Computed values

1. Ag2ZnGeTe4 (I-4, No. 82), face: (1 0 2): a search for surface states (r²SCAN+rVV10) (remark: a narrow gap among heavy atoms, without spin-orbit coupling) theoretical part of the gap that surface states fill 0.00 eV, theoretical reach of filled surface states into the gap 0.00 eV, theoretical reach of empty surface states into the gap 0.00 eV
2. Dy2Sn2O7 (Fd-3m), face: (1 0 0): a search for surface states (r²SCAN) (remark: 4f levels left out) theoretical part of the gap that surface states fill 2.34 eV, theoretical reach of filled surface states into the gap 0.25 eV, theoretical reach of empty surface states into the gap 2.09 eV